A (110) film of Mn4FePtNi4 (about 9 Å thick (on the ordered crystal's own axes), with Co for the outermost Mn) was studied in HISS, where its net magnetic moment equals 2.20 μB per atom. A zinc-for-gold substitution in tetragonal intermetallic Pd2AuGa2 (space group P4/mbm) (1/6 substitution) was studied in SevenNet-l3i5 (machine-learned potential), where its substitution energy equals 0.01 eV.